Computed values

hybrid DFT (HSE06) gives orthorhombic TiO₂ (titanium dioxide) [Pbcn] a calculated bandgap energy of 3.87 eV. As measured, TiO2 (TiO2(B)) has a band gap of 3.0 eV (n-type).